Computed values

Crystal, Case, Functional, Remark, BE(Hf 4f7/2) relative to E_vac of the surface prior to adsorption (single-line experimental calibration) [eV]
bare monoclinic-phase HfO₂ (001) substrate, "surface Hf atom (bonded to 6 O, and to O of the adsorbate; 1.2 Å below the adsorbate-free surface's top heavy atom) beside intact adsorbed HCOOH, coverage 0.95 per nm²", PBEsol ΔSCF on r2SCAN+rVV10 geometries, "its lab check passed, but had no case like this; the surface is metastable, as it has a lower form; its calibration, in a metal, may not carry over; at best metastable, as a reacted form is lower; a bond of the surface opens; less sure for a transition metal in a compound", 21.91